DFT results

## Ge substitutional at the Ga site of freestanding single-layer GaS
r²SCAN+rVV10+SOC results
remark: such values missed their lab check
(+/0) thermodynamic transition level above the valence band edge: 1.81 eV
donor ionization energy (+/0): 0.99 eV
(+1/0) charge transition level relative to the vacuum level: -4.68 eV
acceptor ionization energy (0/-): 2.23 eV
(0/-) thermodynamic transition level below the conduction band edge: 0.57 eV
(0/-1) charge transition level relative to the vacuum level: -4.26 eV

## AlB2-type HfB₂ (P6/mmm), r2SCAN structure
r²SCAN+SOC results
specific Sharvin conductance, (0001) plane: 0.309 ×10¹⁵ S/m²
specific Sharvin conductance, (101̄0) plane: 0.335 ×10¹⁵ S/m²
specific Sharvin conductance, (112̄0) plane: 0.336 ×10¹⁵ S/m²
specific Sharvin conductance, (101̄1) plane: 0.333 ×10¹⁵ S/m²

## melt-quenched amorphous InGaZnO₄ (quench rate 3 K/ps), O atom (bonded to 1 In and 3 Zn; 3.50 Å from the defect) at an O vacancy (charge 0; the missing O was bonded to 1 In, 1 Ga and 2 Zn; nearest metals Ga at 1.7 Å, Zn at 1.7 Å, In at 2.6 Å, Zn at 2.8 Å and Ga at 3.7 Å)
LAK on r²SCAN geometries results
remark: such values missed their lab check; a learned potential made the glass
C_Q (e²qQ/h) of ¹⁷O: 2.33 MHz

## V_O–N complex near the a-HfO₂/a-In₂O₃ interface, 5.4 Å into the amorphous HfO2 from interface 1
HISS results
remark: one site in one model; the defect moves or rebonds away from this site; includes a wider rearrangement of the stack; an unsure charge correction; the same calculation in HSE06 missed its lab check
+4/+1 trap level above the valence band edge of amorphous In₂O₃: 2.18 eV

## substitutional F at the O site in a-InGaZnO with In:Ga:Zn = 2:1:2, at an O site originally bonded to Zn at 2.01 Å, In at 2.08 Å, In at 2.19 Å, In at 2.24 Å
HISS results
remark: a learned potential made the glass; not checked against measurements; one site in one model
O-vacancy filling reaction energy vs. ½F₂ (q_empty = 0, q_filled = +1, EF at CBM, favorable below zero): -4.01 eV
O-vacancy filling reaction energy vs. ½F₂ (q_empty = +2, q_filled = +1, EF at CBM, favorable below zero): -5.98 eV

## ZrO₂ with the monoclinic P21/c structure, Ba acceptors on 3.12% of the cation sublattice, O-site vacancies (1.56%) providing charge compensation, clamped to the polar phase's (001) plane at 0% biaxial strain, in its own lowest orientation, one quasi-random Zr31BaO63 cell
r²SCAN+rVV10 results
remark: not checked against measurements
εr^S (static, mean): 20.2
static εzz at fixed strain, z along the film normal, the long axis along z and the twofold axis normal to z: 17.0
ε∞ (mean): 4.90
minimum principal value of the static relative permittivity tensor at fixed strain: 16.6
intermediate principal static κ at fixed strain: 21.8
largest principal static relative permittivity ε^S: 22.0

## the gas-phase dissociation Ru(O)H⁻ → RuH + O⁻
ωB97M-V//ωB97X-D3(BJ) results
remark: not checked against measurements; unsure, as CCSD(T) disagrees; a ground state's spin is unsure
fragmentation energy at 0 K: 4.61 eV

## gaseous Co(CO)2(NO)(PH3), name: dicarbonyl(nitrosyl)(phosphine)cobalt
ωB97X-D3(BJ) results
ZPE correction: 1.409 eV